According to DFT (LDA), an ultrathin sheet of SnSb2Se2Te2 (remark: doubtful) has an electron affinity of 4.87 eV.
According to DFT (LDA), an ultrathin sheet of nickel(II) bromide (bilayer, 0° twist, Br over deeper-lying Br) has an electron affinity of 5.57 eV.
According to PBEsol+D3(BJ), an ultrathin sheet of thallium(I) oxide (2L, θ = 180°, Tl aligned over a deeper Tl atom) has an electron affinity of 4.13 eV.
At the hybrid DFT (HSE06) level, an ultrathin sheet of indium monotelluride shows an electron affinity of 3.54 eV.
According to hybrid DFT (HSE06), an ultrathin sheet of BiSbSeTe2 (two monolayers in the same orientation, tellurium above tellurium) (remark: doubtful) has an electron affinity of 4.22 eV.
At the HSEsol level, a sheet of MoSSe (remark: doubtful) shows an electron affinity of 3.49 eV.
According to PBEsol+D3, an ultrathin sheet of GeSSe (remark: doubtful) has an electron affinity of 5.68 eV.
According to DFT (r2SCAN), a sheet of MnS2 (two layers, turned 180°, S over S) has an electron affinity of 5.57 eV.
According to rev-vdW-DF2, an ultrathin sheet of molybdenum ditelluride (bilayer, 180° twist, Te above a hollow site) has an electron affinity of 4.02 eV.
At the HSEsol level, an ultrathin sheet of InGaSe2 (bilayer, 180° twist, Se on top of In) (remark: doubtful) shows an electron affinity of 4.47 eV.
According to HSEsol, an ultrathin sheet of ZrSSe (two monolayers stacked with a 180° twist, sulfur above sulfur) (remark: doubtful) has an electron affinity of 5.14 eV.
At the hybrid DFT (HSE06) level, an ultrathin sheet of WSSe (bilayer, parallel stacking, S above a hollow site) (remark: doubtful) shows an electron affinity of 3.14 eV.
At the hybrid DFT (HSE06) level, a sheet of InGaS2 (remark: doubtful) shows an electron affinity of 3.81 eV.
According to DFT (r2SCAN), an ultrathin sheet of tin diselenide has an electron affinity of 5.24 eV.
According to DFT (LDA), an ultrathin sheet of gallium selenide (bilayer, 180° twist, Se on top of Ga) has an electron affinity of 4.37 eV.
According to optB88-vdW, an ultrathin sheet of tin disulfide (two monolayers stacked with a 180° twist, sulfur above sulfur) has an electron affinity of 5.58 eV.
At the PBE+D3(BJ) level, a sheet of BiSbSTe2 (two layers, parallel, Te over Te) (remark: doubtful) shows an electron affinity of 4.30 eV.
According to r2SCAN+D3(BJ), an ultrathin sheet of SnSSe (remark: doubtful) has an electron affinity of 5.33 eV.
At the vdW-DF level, an ultrathin sheet of molybdenum diselenide (two monolayers stacked with a 180° twist, selenium above selenium) shows an electron affinity of 4.02 eV.
At the HSE06+D3(BJ) level, an ultrathin sheet of BiSbSe3 (two monolayers stacked with a 180° twist, selenium above selenium) (remark: doubtful) shows an electron affinity of 4.77 eV.
According to DFT (LDA), an ultrathin sheet of cadmium chloride (two monolayers stacked with a 180° twist, chlorine above chlorine) has an electron affinity of 4.28 eV.
At the rev-vdW-DF2 level, an ultrathin sheet of MoSeTe (bilayer, 180° twist, Te on top of Mo) (remark: doubtful) shows an electron affinity of 5.08 eV.
At the SCAN level, an ultrathin sheet of BiInSeTe2 (bilayer, 180° twist, Te on top of Se) (remark: doubtful) shows an electron affinity of 5.27 eV.
At the PBE+D3(BJ) level, an ultrathin sheet of PtSSe (bilayer, 180° twist, Se on top of Pt) (remark: doubtful) shows an electron affinity of 5.36 eV.
According to DFT (LDA), a sheet of CdI2 (two layers, turned 180°, I over a deeper I) has an electron affinity of 3.99 eV.
According to HSE06@PBE, an ultrathin sheet of BiSbTe3 (2L, θ = 180°, Te aligned over a deeper Te atom) has an electron affinity of 4.12 eV.
At the TPSS level, a sheet of WTe2 shows an electron affinity of 3.63 eV.
At the r2SCAN+SOC level, an ultrathin sheet of ScGe2SbS5 (remark: doubtful) shows an electron affinity of 5.73 eV.
At the HSE06@PBE level, a sheet of CaCl2 (two layers, turned 180°, Cl over Cl) shows an electron affinity of 1.80 eV.
At the DFT (LDA) level, a sheet of BN (two layers, turned 180°, N over B) shows an electron affinity of 1.86 eV.
At the vdW-DF-C09 level, an ultrathin sheet of platinum dioxide shows an electron affinity of 5.39 eV.
According to HSE06@PBE, an ultrathin sheet of bismuth telluride (bilayer, 180° twist, Te on top of Bi) (remark: doubtful) has an electron affinity of 4.17 eV.